Simulation summary

We ran r2SCAN on BeMg₃Se₄ (I4̄2m, No. 121) (element: Mg) and found that its electric field gradient Vzz at the Mg site is 0.93 10²¹ V/m², its asymmetry parameter of the electric field gradient at the magnesium site is 0.00, its quadrupole coupling of ²⁵Mg is 4.45 MHz and its frequency of ²⁵Mg's highest NQR line is 1.34 MHz.